DFT results

crystal	symmetry	system	theory	distance from the Co atom to its nearest neighbour, As (charge +1) [Å]	displacement of the Co atom from the lattice site (charge +1) [Å]	distance from the Co atom to its nearest neighbour, As (charge 0) [Å]	displacement of the Co atom from the lattice site (charge 0) [Å]	distance from the Co atom to its nearest neighbour, As (charge -1) [Å]	displacement of the Co atom from the lattice site (charge -1) [Å]
InAl3As4	P-43m	Co on Al's site, an ordered alloy	HSE	2.43	0.00	2.44	0.00	2.45	0.00